Task: estimate the rVV10 result for 1T-SnSe2 [P-3m1].
Answer: ΔE (vs. I4/mcm phase) -50.14 meV/atom

Task: estimate the HSE result for InAlTe2 [R-3m] (remark: doubtful: it includes the strain energy of another functional's geometry).
Answer: ΔE (vs. I4/mcm phase) 118.0 meV/atom

Task: estimate the HSE result for InAlS2 [Pnma] (remark: doubtful: it includes the strain energy of another functional's geometry).
Answer: ΔE (vs. I4/mcm phase) 115.4 meV/atom